First-principles data

Formula & Case & Method & Remark & Result \\
\hline
reaction of adsorbed MoBr$_{4}$ with adsorbed BH$_{2}$ to form adsorbed MoBr$_{3}$ and BH$_{2}$Br on Mo(110) & - & harmonic transition-state theory on r²SCAN+rVV10//rev-vdW-DF2 & the same calculation in rev-vdW-DF2 missed its lab check on barriers; only an estimate, as no saddle converged; a reactant or product has no intact minimum; further bonds break past the saddle & log10 of the forward rate constant in s⁻¹ (200 °C, per site at unit coverages) 3.0; log10 of the forward rate constant in s⁻¹ (300 °C, per site at unit coverages) 4.5; log10 of the forward rate constant in s⁻¹ (400 °C, per site at unit coverages) 5.6 \\
reaction Ru(Me-amd)2(CO)2* + O* → Ru(Me-amd)2(CO)* + CO2* on Ru(10-11) & Me-amd: N,N'-dimethylacetamidinate & harmonic transition-state theory on rev-vdW-DF2 & this method missed its lab check on barriers; only an estimate, as no saddle converged & log10 of the forward rate constant in s⁻¹ (200 °C, per site at unit coverages) -5.1; log10 of the forward rate constant in s⁻¹ (300 °C, per site at unit coverages) -2.0; log10 of the forward rate constant in s⁻¹ (400 °C, per site at unit coverages) 0.3; log10 of the backward rate constant in s⁻¹ (300 °C, per site at unit coverages) 2.0 \\